{"formula": "alpha-Ti", "sg": "P63/mmc", "case": "r2SCAN structure", "xc": "r2SCAN + Boltzmann transport with a constant mean free path", "remark": "not checked against measurements; the lattice has imaginary phonons at 295 K in one or more functionals", "transverse orbital magnetoresistance Δρ/ρ at Bλ = 100 T nm (averaged over three axes) [%]": 0.29, "transverse orbital magnetoresistance Δρ/ρ at Bλ = 1000 T nm (averaged over three axes) [%]": 18, "longitudinal orbital magnetoresistance Δρ/ρ at Bℓ = 100 T nm, averaged over three axes [%]": 0.072, "longitudinal orbital magnetoresistance Δρ/ρ at Bℓ = 1000 T nm, averaged over three axes [%]": 2.4}
{"formula": "the gas-phase dissociative electron attachment e⁻ + VCl3(OEt) → VCl3 + OEt⁻", "xc": "r2SCAN-D4//ωB97X-D3(BJ)", "remark": "not checked against measurements", "thermochemical threshold at 0 K [eV]": 2.01}
{"formula": "dissociation of BH2N(C(CH3)(NCH3))(CH3)* into Me-amd* and BH2* on Cu(111)", "case": "Me-amd: N,N'-dimethylacetamidinate", "xc": "harmonic transition-state theory on r2SCAN+rVV10//rev-vdW-DF2", "remark": "the same calculation in rev-vdW-DF2 missed its lab check on barriers", "log10 of the rate constant of the forward reaction in s⁻¹ at 200 °C": 2.3, "log10 of the rate constant of the forward reaction in s⁻¹ at 300 °C": 4.3, "log10 of the rate constant of the forward reaction in s⁻¹ at 400 °C": 5.7, "log10 of the reverse reaction rate per site in s⁻¹ at unit coverages and 300 °C": 11.5, "log10 of the reaction probability per incident gas molecule at 300 °C": -0.3}
{"formula": "K adatom on a freestanding 2H-MoTe2 monolayer", "xc": "r2SCAN+rVV10", "stable charge state at midgap Fermi level [e]": 1}